{"compound": "reaction Ir(cod)(Cp)* → Ir(Cp)* + cod* on Ir(111) precovered with 5.6 CO per nm²", "system": "1.61 nm² cell, cod: 1,5-cyclooctadiene", "method": "harmonic transition-state theory on RPBE//rev-vdW-DF2", "remark": "the barrier may be too high, as the path starts above the reactants' lowest state; DFT didn't follow the whole path; may be too fast, as any rise to the separated fragments isn't counted; the reactant is unbound in this method, so this means little", "200 °C forward rate constant, log10(k/s⁻¹)": -17.8, "300 °C forward rate constant, log10(k/s⁻¹)": -12.4, "400 °C forward rate constant, log10(k/s⁻¹)": -8.6}
{"compound": "adsorbed Mn monomer on Cu(110) stretched biaxially by 1.5%", "method": "r²SCAN+rVV10", "remark": "not checked against measurements", "lowest-barrier direction's hop activation energy [eV]": 0.128, "second-lowest directional hopping barrier for surface diffusion [eV]": 1.088, "exchange diffusion barrier with a surface atom [eV]": 0.255}
{"compound": "loss of one N atom from adsorbed N2O to the Ru(0001) surface, leaving NO* and N*, at a C2H5 precoverage of 4.9 per nm²", "system": "1.02 nm² cell", "method": "RPBE//rev-vdW-DF2", "remark": "the layer has a lower arrangement that the search missed; the layer rearranges into a higher form than its reference, and a lower one may exist; the search may have missed a lower arrangement of the layer; any barrier to entering the layer is left out", "TS energy vs. gas-phase reactant [eV]": 0.27}
{"compound": "cubic boron arsenide", "space_group": "F-43m, #216", "system": "in biaxial tension in (111), equal strains in the plane, free along its normal", "method": "r2SCAN", "remark": "not checked against measurements", "theoretical strength σth under biaxial loading (first maximum of true stress vs. strain) [GPa]": 27.8, "biaxial engineering strain ε_peak corresponding to the peak stress [%]": 18, "ideal strength normalized by the biaxial modulus": 0.074}
{"compound": "rutile tin dioxide", "space_group": "P4_2/mnm, #136", "system": "osmium substituting for tin, net spin 0 μB at charge +2 and 1 μB at charge +1, in a metastable form at charge +1", "method": "HISS", "remark": "a lower electronic state was found; such values missed their lab check", "classical (Franck-Condon) emission energy for radiative electron capture at charge +2 [eV]": 1.65, "vertical absorption energy for exciting an electron from the defect at charge +1 to the conduction band [eV]": 3.55, "vertical emission energy for recombination of a valence band hole with the defect in charge state +1 [eV]": 0.50, "optical ionization energy (vertical) for hole detrapping from charge +2 [eV]": 2.40}
{"compound": "amorphous mixed oxide of indium, gallium and zinc in the atomic proportions 4:2:3", "system": "12 O atoms (those within 4 Å of the defect) at an O vacancy (charge +2; the missing O was bonded to 1 In, 1 Ga and 1 Zn; nearest metals In at 2.3 Å, Zn at 2.7 Å, Zn at 2.7 Å, Ga at 3.2 Å and Ga at 3.4 Å)", "method": "r2SCAN", "remark": "not checked against measurements; a learned potential made the glass; includes a lasting rearrangement of the glass; without the cell's charged background, about 0.2 eV higher per unit of positive charge", "mean initial-state chemical shift in O 1s binding energy with respect to the same sites in the defect-free host [eV]": -0.01}
{"compound": "SiO2/Si(001) stack (structure 2)", "system": "O atom (bonded to 2 Si at 1.62 Å with an angle of 124°; 3.3 Å from the defect's centre; 5.0 Å into the amorphous SiO2 from the other interface) at an O vacancy (charge 0; 5.2 Å into the amorphous SiO2 from the interface) in a stack", "method": "r²SCAN ΔSCF on HSE06 geometries", "remark": "atoms' shifts narrowly missed their lab check; one small model of the interface", "O 1s binding energy shift relative to the average inside the defect-free amorphous SiO2 [eV]": 0.01}
{"compound": "baddeleyite-type hafnium oxide", "system": "tantalum substituting for hafnium adjacent to lanthanum substituting for hafnium, charge -1, spin 1/2, about C1 symmetry, nucleus: Ta with 7 O at 1.98 to 2.25 Å, part of the defect and with the most spin", "method": "r²SCAN on HSE06 geometries", "remark": "transition-metal guests' couplings missed their lab check; the orbital term is left out, and may be large; the isotropic part lacks core polarization; in a test radical the isotropic part was over 25% off the all-electron value", "axial component b of the ¹⁸¹Ta hyperfine tensor (A∥ = A_iso + 2b) [MHz]": -58.3}
{"compound": "intermediate of the gas-phase ligand exchange Rh(C2H4)2(acac) + AlCl3 → Rh(C2H4)2Cl + Al(acac)Cl2", "system": "singlet, with both the old and the new bonds; acac: acetylacetonate", "method": "PW6B95-D3(BJ)//ωB97X-D3(BJ)", "remark": "not checked against measurements", "enthalpy at 298 K with respect to the infinitely separated reactants [kJ/mol]": -152.1}
{"compound": "amorphous mixed oxide of indium, gallium and zinc in the atomic proportions 3:2:1", "system": "O atom (bonded to 2 In and 1 Ga; to 2 In and 2 Ga without the defect; 1.74 Å from the defect) at an O vacancy (charge +2; the missing O was bonded to 2 In, 1 Ga and 1 Zn; nearest metals In at 2.3 Å, In at 2.3 Å, Ga at 2.3 Å, Zn at 2.4 Å and Ga at 3.6 Å)", "method": "r2SCAN", "remark": "not checked against measurements; a learned potential made the glass; includes a lasting rearrangement of the glass; without the cell's charged background, about 0.2 eV higher per unit of positive charge; with the core hole its sign may differ", "initial-state O 1s binding energy relative to the average for oxygen in the defect-free film [eV]": 0.56, "initial-state ΔBE(O 1s) vs. the same atom without the defect [eV]": 0.64}
{"compound": "bare W(110) surface", "system": "C atom (bonded to H, 2 C and Ru; C-C 1.44 to 1.47 Å, C-Ru 2.24 Å) of intact adsorbed (benzene)(1,3-cyclohexadiene)ruthenium, coverage 0.88 per nm²", "method": "r²SCAN ΔSCF on r²SCAN+rVV10 geometries", "remark": "its lab check passed, but had no case like this; partly dissociated, with a bond stretched by over 18%", "C 1s core-level binding energy relative to EF (calibrated against one experimental peak) [eV]": 284.34}
{"compound": "β-Si3N4(10-10) with 4.5 NH2 and 4.5 NH per nm²", "system": "etch step (*N)3SiF + HCl(g) → (*N)2SiClF + *NH (HCl breaking the Si-N back bond), 1.32 nm² cell", "method": "r²SCAN+rVV10", "remark": "not checked against measurements", "reaction energy ΔEr (product relative to isolated reactants) [eV]": 0.45, "ΔE_rxn (separated reactants → product, best site found) [eV]": 0.23}
{"compound": "Si-O bond-breaking step in the wet etch of Si(CH3)2(OH)-OSi(OH)3 (cluster model of an organosilicate low-k dielectric) by aqueous HF2⁻ with NH4⁺", "system": "3 further explicit waters, etchant at 1 mol/L, its parts already together, associative path", "method": "PBE0-D3(BJ)/SMD//B3LYP-D4", "remark": "this method missed its lab check", "free energy of activation ΔG_act (25 °C, max. rise from reactants or any prior minimum) [kJ/mol]": 70.9, "common logarithm of the transition-state theory (TST) rate per bond per second with 1 molar pre-associated etchant at 25 °C": 0.4}
{"compound": "regular Ge-Ge bond with an added F atom near the GeO2/Ge(001) interface", "system": "1.1 Å into the Ge from interface 1", "method": "r2SCAN", "remark": "one site in one model; not checked against measurements", "binding energy of F relative to a free F atom (positive if bound), charge state 0 before and after binding [eV]": 3.19, "binding energy Eb with respect to a free F atom (EF at the Ge VBM, Eb > 0 if bound) [eV]": 3.46, "binding energy Eb with respect to a free F atom (EF at Ge mid-gap, Eb > 0 if bound) [eV]": 3.43, "binding energy relative to an isolated F atom with the Fermi level at the Ge conduction band minimum (positive = bound) [eV]": 3.57}
{"compound": "InSb (110) surface, otherwise clean", "system": "reaction CH3* + H* → CH4(g) (recombinative desorption) at two bonded surface atoms (In-CH3 and Sb-H), 1.80 nm² cell", "method": "transition-state theory on ωB97M-V//r²SCAN+rVV10", "remark": "r2SCAN+rVV10 missed its lab check on barriers", "log10 of the rate constant in s⁻¹ at 300 °C": -1.3, "log10 of the rate constant in s⁻¹ at 400 °C": 0.8, "log10 of the rate constant in s⁻¹ at 500 °C": 2.4}
{"compound": "bulk LaF3", "space_group": "P-3c1", "system": "etch reaction LaF3(s) + 3 H2O(g) → La(OH)3(g) + 3 HF(g)", "method": "ωB97M-V//r²SCAN+rVV10", "remark": "only r2SCAN+rVV10 has a lab check's verdict", "net reaction energy per atom removed [eV]": 6.81}
{"compound": "antiparallel bilayer of GaSe-type InS on ZrSe2 midway between AbC AccA and AbC BaaB stacking", "system": "sites lettered from the bottom, anions in capitals, strained to a common lattice", "method": "HSE06-D3(BJ) on r²SCAN+rVV10 geometries", "remark": "not checked against measurements", "electrostatic potential step Δφ across the slab (vacuum above minus below) [mV]": -14.5}
{"compound": "hydroxyl-terminated wurtzite ZnO(0001) with bridging OH at a surface density of 5.6 nm⁻²", "system": "surface O atom (bonded to 2 H and Zn; donating an H bond to Cl, donating an H bond to O; 0.7 Å above the adsorbate-free surface's top heavy atom) beside reacted SiHCl3 (split into Cl2HSi (on O) and Cl (on Zn)), coverage 0.92 per nm²", "method": "HSE06 ΔSCF on r²SCAN+rVV10 geometries", "remark": "its lab check passed, but had no case like this; the slab has an unscreened polarization field; the slab's own field lowers the top's lines by roughly 0.2 eV against the substrate's; other products may be lower", "O 1s binding energy (referenced to the vacuum level of the adsorbate-free surface, calibrated to one measured line) [eV]": 536.31, "ΔEB(O 1s) relative to the substrate line [eV]": 3.20}
{"compound": "bare rutile TiO2(110)", "system": "ordered monolayer of the thiol C11H24S (R-SH → RS* + H*, R = undecyl, H* on a surface anion)", "method": "rev-vdW-DF2", "remark": "not checked against measurements; sensitive to the slab's thickness; a small difference, which magnifies errors; at one density or more, protons moved, so the layer isn't quite the equation's product", "ΔE per added molecule (2.61 → 3.49 molecules/nm², ΔE < 0 favorable) [eV]": -1.5}
{"compound": "HfSiO4", "space_group": "I41/amd", "system": "P on Si's site next to Ti on Hf's site, charge -3, spin 1, about C1 symmetry", "method": "r²SCAN on HSE06 geometries", "total spin population on the Hf atoms [electrons]": 0.05, "total spin population on the O atoms [electrons]": 0.23, "total spin population on the P atoms [electrons]": 0.01, "total spin population on the Si atoms [electrons]": 0.02, "total spin population on the Ti atoms [electrons]": 1.68}
{"compound": "amorphous In-Ga-Zn oxide (In:Ga:Zn = 3:1:2)", "system": "O atom (bonded to 1 In, 1 Ga and 1 Zn; 3.03 Å from the defect) at an O vacancy with one H 2.3 Å away (charge -1; as H on metal; the missing O was bonded to 3 In and 1 Ga; the metals nearest to the vacant site are Ga at 1.8 Å, In at 2.1 Å, In at 2.3 Å, In at 2.7 Å and Zn at 3.0 Å)", "method": "LAK on r²SCAN geometries", "remark": "such values missed their lab check; a learned potential made the glass; the structure isn't a minimum in HSE06; it may ionize in a larger cell; metals trap two of the electrons, and in HSE06 such forms are almost never as stable as charge +1", "¹⁷O quadrupole coupling C_Q (eQV_zz/h) [MHz]": 4.74}
{"compound": "a single Ti adatom at an A step (with a square microfacet) of Al(111)", "method": "transition-state theory on r²SCAN+rVV10", "remark": "this method missed its lab check on barriers; the adatom is metastable, as it's lower once it enters or rearranges the surface", "Γ_hop per path for step descent at 25 °C [s⁻¹]": 1.1, "Γ_hop per path for step descent at 100 °C [s⁻¹]": 370, "Γ_hop per path for step descent at 250 °C [s⁻¹]": 280000, "Γ_hop per path for step descent at 400 °C [s⁻¹]": 1.1e+07}
{"compound": "amorphous Al2O3/monolayer WSe2 stack", "system": "O atom (bonded to 2 Al at 1.74 to 1.84 Å with an angle of 106°; 0.0 Å from the defect's centre; 1.4 Å into the amorphous Al2O3 from the interface) at an O dangling bond (backed by one Al) (charge -1; 1.4 Å into the amorphous Al2O3 from the interface) in a stack", "method": "HSE06 ΔSCF on HSE06+D3(BJ) geometries", "remark": "atoms' shifts narrowly missed their lab check; one small model of the interface; includes a wider rearrangement of the stack; a bond of the stack has broken", "O 1s binding energy shift relative to the average inside the defect-free amorphous Al2O3 [eV]": -2.29}
{"compound": "solid C7H21B3ClN5 (SMILES CN(C)B1N(C)B(Cl)N(C)B(N(C)C)N1C)", "system": "molecular crystal, space group P21/c, 4 formula units per primitive cell", "method": "r²SCAN-D4//rev-vdW-DF2", "remark": "the same calculation in rev-vdW-DF2 missed its lab check on differences between like compounds", "sublimation energy excluding zero-point and thermal contributions [kJ/mol]": 104.1, "sublimation enthalpy at 298 K from the static energy with a −2RT correction [kJ/mol]": 99.1, "change in D4 dispersion energy on sublimation (static, gas minus crystal) [kJ/mol]": 66.5}
{"compound": "the second intermediate in the aqueous cleavage of the Si-N bond of SiF3-NHSiH3 (a cluster model of silicon nitride) by acid hydrolysis with H3O⁺", "system": "4 further explicit waters, etchant at 1 mol/L, associative path; at this point: adduct", "method": "B3LYP-D4/C-PCM", "Si–N(leaving group) distance [angstrom]": 1.958, "new Si–O bond length [angstrom]": 1.650, "angle of the new bond relative to the bond to the leaving group [degrees]": 89}
{"compound": "ordered Hf0.5Zr0.5O2", "space_group": "Pc, #7", "system": "interstitial hydrogen adjacent to aluminum substituting for hafnium, polar orthorhombic phase, Hf and Zr in alternate (001) planes, charge -1, spin 1/2, about C1 symmetry, nucleus: O with 2 Hf at 2.13 to 2.26 Å and 2 Zr at 2.15 to 2.21 Å, 2.21 Å from the atom with the most spin", "method": "PBEsol on HSE06 geometries", "remark": "this charge is never the stable one; the sign means little, as η is near 1", "nuclear quadrupole coupling constant of ¹⁷O [MHz]": 0.98}
{"compound": "amorphous mixed oxide of indium, gallium and zinc in the atomic proportions 2:1:3", "system": "Ga atom (neighbours O at 1.82, 1.85 and 1.86 Å; H at 1.67 Å; nearest metal Zn at 2.94 Å; 1.67 Å from the defect) at an O vacancy holding one H (charge -1; as H on metal; the missing O was bonded to 1 Ga and 3 Zn; nearest metals Ga at 1.8 Å, Zn at 1.9 Å, Zn at 2.5 Å, Zn at 2.9 Å and Zn at 3.3 Å)", "method": "r2SCAN", "remark": "not checked against measurements; a learned potential made the glass; it may ionize in a larger cell; metals trap two of the electrons, and in HSE06 such forms are almost never as stable as charge +1; without the cell's charged background, about 0.2 eV higher per unit of positive charge; with the core hole its sign may differ", "initial-state Ga 1s binding energy relative to the average for gallium in the defect-free film [eV]": 0.32, "initial-state ΔBE(Ga 1s) vs. the same atom without the defect [eV]": 0.52}
{"compound": "orthorhombic molybdenum mononitride", "space_group": "Pnma, #62", "system": "interstitial bromine, another low site, Br takes a site of N and pushes that atom out, Br next to 6 Mo and 9 N, host N displaced off the lattice sites, 0.12 Å from the nearest ideal N site", "method": "r2SCAN", "minimum Br-Mo distance [angstrom]": 2.40, "minimum Br-N distance [angstrom]": 2.84}
{"compound": "CH2 adsorbed on Rh(111) precovered with 1.3 hfac per nm²", "system": "1.57 nm² cell, hfac: hexafluoroacetylacetonate", "method": "optB88-vdW//rev-vdW-DF2", "remark": "the same calculation in rev-vdW-DF2 missed its lab check on clean surfaces; the clean surface's cell may differ in width", "ΔE_ads relative to the clean surface (positive = weaker adsorption) [eV]": -0.03}
{"compound": "wurtzite ZnO with 8.33% Cd on the cation sublattice", "system": "(0001) film at +2% biaxial strain, one quasi-random Zn44Cd4O48 cell", "method": "r²SCAN+rVV10", "V per cation [Å³]": 24.42, "axial ratio c/a": 1.539, "mean dimensionless internal parameter, u": 0.3924, "average biaxial film stress σf (compressive negative) [GPa]": 3.9}
{"compound": "H_i in the subsurface of the TiN(100) face", "system": "1.4 H atoms/nm², most stable site 2.15 to 4.3 Å deep", "method": "rev-vdW-DF2", "vertical offset of H above the highest atoms of the clean substrate [angstrom]": -3.19, "shortest d(H–Ti) [angstrom]": 1.78, "shortest d(H–N) [angstrom]": 1.95, "H Bader charge [e]": -0.32}
{"compound": "glassy GeS2", "system": "one H2O molecule, at one cell's bottleneck, centred 2.97 Å from the nearest atom of the undisturbed glass, closest contact H to S 2.76 Å, at the transition state", "method": "r²SCAN+rVV10", "remark": "a learned potential made the glass; what the saddle joins is unconfirmed; the top is approximate, as no saddle converged", "total Bader charge of the molecule [e]": -0.01, "longest intramolecular bond length [angstrom]": 0.968, "Δr_max of the host atoms [angstrom]": 0.26, "glass deformation energy E_def [eV]": 0.05}